Q: What does DFT (r2SCAN) give for ordered HgSe₀.₇₅S₀.₂₅ (P4̄3m, #215) (remark: doubtful: it includes the strain energy of another functional's geometry)?
A: The mixing enthalpy with respect to F4̄3m HgS and F4̄3m HgSe is 3.467 meV atom⁻¹.